When an O atom (bonded to 3 In and 1 Zn at 1.93 to 2.27 Å) in amorphous In-Zn oxide (In:Zn = 2:1) (defect-free, quenched sample 4) is calculated with r2SCAN with semicore states (remark: such values missed their lab check; a learned potential made the glass), the ¹⁷O quadrupole coupling constant (C_Q) is -2.64 MHz.
When an O atom (bonded to 2 Ga and 1 Zn at 1.82 to 1.98 Å) in amorphous oxide of Ga and Zn in the atomic ratio 5:1 (sample 7, generated by quenching, no defect introduced) is calculated with r2SCAN with semicore states (remark: such values missed their lab check; a learned potential made the glass), the ¹⁷O quadrupole coupling constant (C_Q) is 5.56 MHz.
We ran HSE06 on r2SCAN geometries on an O atom (bonded to 3 Ga; 3.64 Å from the defect) at interstitial H (charge +1; as a hydroxyl; nearest metals Ga at 2.4 Å, Ga at 2.4 Å, Ga at 2.8 Å, Ga at 3.0 Å and Ga at 3.3 Å) in non-crystalline Ga₂O₃ (remark: such values missed their lab check; a learned potential made the glass) and found that its ¹⁷O quadrupole coupling constant (C_Q) is 6.93 MHz.
When an O atom (bonded to 2 In and 1 Ga; 3.10 Å from the defect) at an O vacancy (charge +2; the missing O was bonded to 3 Ga; nearest metals Ga at 2.1 Å, Ga at 2.4 Å, Ga at 2.5 Å, In at 3.2 Å and Ga at 3.3 Å) in amorphous oxide of In and Ga in the atomic ratio 1:2 is calculated with HSE06 on r2SCAN geometries (remark: such values missed their lab check; a learned potential made the glass), the ¹⁷O quadrupole coupling constant (C_Q) is 5.85 MHz.
When an O atom (bonded to 1 Ga and 3 Zn; 2.90 Å from the defect) at an O vacancy holding one H (charge +1; as H on metal; the missing O was bonded to 2 In and 1 Ga; nearest metals Ga at 1.8 Å, In at 2.5 Å, In at 2.5 Å, Zn at 3.2 Å and In at 3.6 Å) in amorphous indium gallium zinc oxide with an atomic ratio of In:Ga:Zn = 5:1:6 is calculated with LAK on r2SCAN geometries (remark: such values missed their lab check; a learned potential made the glass), the ¹⁷O quadrupole coupling constant (C_Q) is 1.84 MHz.
When an O atom (bonded to 1 In and 2 Ga; 3.66 Å from the defect) at interstitial H (charge -1; as a hydroxyl; nearest metals Ga at 2.3 Å, Ga at 2.5 Å, Ga at 2.6 Å, Ga at 2.7 Å and Ga at 2.9 Å) in amorphous oxide of In and Ga in the atomic ratio 1:5 is calculated with HSE06 on r2SCAN geometries (remark: such values missed their lab check; a learned potential made the glass; metals trap two of the electrons, and in HSE06 such forms are almost never as stable as charge +1; includes a lasting rearrangement of the glass), the ¹⁷O quadrupole coupling constant (C_Q) is 5.40 MHz.
When an O atom (bonded to 2 Ga and 1 Zn; 2.82 Å from the defect) at an O vacancy with one H 2.8 Å away (charge -1; as H on metal; the missing O was bonded to 3 Ga; the metals nearest to the vacant site are Ga at 1.5 Å, Ga at 1.6 Å, Ga at 2.5 Å, Zn at 3.3 Å and Zn at 3.7 Å) in amorphous oxide of Ga and Zn in the atomic ratio 1:2 is calculated with DFT (r2SCAN) (remark: such values missed their lab check; a learned potential made the glass; metals trap two of the electrons, and in HSE06 such forms are almost never as stable as charge +1), the ¹⁷O quadrupole coupling constant (C_Q) is 5.34 MHz and the electric field gradient asymmetry parameter is 0.56.
When an O atom (bonded to 1 In, 1 Ga and 1 Zn; 3.52 Å from the defect) at interstitial H (charge -1; as H on metal; nearest metals Zn at 1.7 Å, Ga at 1.9 Å, Ga at 2.8 Å, In at 2.8 Å and Zn at 2.9 Å) in amorphous indium gallium zinc oxide with an atomic ratio of In:Ga:Zn = 1:3:6 is calculated with HSE06 on r2SCAN geometries (remark: such values missed their lab check; a learned potential made the glass; usually not the lowest form at this charge), the ¹⁷O quadrupole coupling constant (C_Q) is 4.76 MHz.
When an O atom (bonded to 3 In and 1 Zn; 3.24 Å from the defect) at an O vacancy (charge +2; the missing O was bonded to 2 In and 1 Zn; nearest metals Zn at 2.3 Å, In at 2.3 Å, In at 2.5 Å, Zn at 3.0 Å and Zn at 3.1 Å) in amorphous oxide of In and Zn in the atomic ratio 5:1 is calculated with LAK on r2SCAN geometries (remark: such values missed their lab check; a learned potential made the glass), the ¹⁷O quadrupole coupling constant (C_Q) is 2.41 MHz.
We ran LAK on r2SCAN geometries on an O atom (bonded to 1 Ga and 2 Zn at 1.81 to 1.98 Å) in amorphous oxide of Ga and Zn in the atomic ratio 1:5 (sample 6, generated by quenching, no defect introduced) (remark: such values missed their lab check; a learned potential made the glass) and found that its ¹⁷O quadrupole coupling constant (C_Q) is 3.71 MHz.
When an O atom (bonded to 2 In and 2 Zn at 1.99 to 2.18 Å) in amorphous indium gallium zinc oxide with an atomic ratio of In:Ga:Zn = 3:1:1 (sample 6, generated by quenching, no defect introduced) is calculated with LAK on r2SCAN geometries (remark: such values missed their lab check; a learned potential made the glass), the ¹⁷O quadrupole coupling constant (C_Q) is -1.77 MHz.
We ran DFT (r2SCAN) on an O atom (bonded to 2 In and 1 Zn; 2.81 Å from the defect) at an O vacancy with one H 3.5 Å away (charge -1; as H on metal; the missing O was bonded to 1 Ga and 3 Zn; the metals nearest to the vacant site are Zn at 1.5 Å, Ga at 1.7 Å, Zn at 2.0 Å, In at 3.3 Å and Ga at 3.5 Å) in amorphous indium gallium zinc oxide with an atomic ratio of In:Ga:Zn = 3:2:1 (remark: such values missed their lab check; a learned potential made the glass; metals trap two of the electrons, and in HSE06 such forms are almost never as stable as charge +1) and found that its ¹⁷O quadrupole coupling constant (C_Q) is 5.51 MHz and its electric field gradient asymmetry parameter is 0.15.